Simulation summary

## Co3Ni2Si10 (space group Immm)
MACE-MPA-0 (machine-learned potential) results
remark: without LO-TO splitting
highest zone-center phonon: 363 cm-1

## SnCdS2 (space group P4/mmm, #123), +3% uniaxial strain along [100], other dimensions held
PBEsol results
remark: without LO-TO splitting
highest zone-center phonon: 197 cm-1

## CdZnO2 (space group P3m1), -0.75% biaxial strain in the (0001) plane
PBEsol results
remark: without LO-TO splitting
highest zone-center phonon: 543 cm-1

## rock-salt HfC (space group Fm-3m), +1.5% uniaxial strain along [001], other dimensions held
PBEsol results
remark: without LO-TO splitting
highest zone-center phonon: 457 cm-1

## cristobalite-type BPO4 (space group I-4, #82), on the lattice of BAsO4
PBEsol results
remark: without LO-TO splitting
highest zone-center phonon: 1108 cm-1

## WMoS2Se2, two-dimensional structure, +1.6% uniaxial strain along a shortest lattice vector
PBE results
remark: without LO-TO splitting
highest zone-center phonon: 397 cm-1

## Pb2LaIrO6 (space group R-3)
MACE-MPA-0 (machine-learned potential) results
remark: without LO-TO splitting
highest zone-center phonon: 611 cm-1

## hexagonal close-packed Ir, +2% biaxial strain in the (0001) plane, other dimensions held
PET-MAD-S 1.6 (machine-learned potential) results
remark: without LO-TO splitting
highest zone-center phonon: 192 cm-1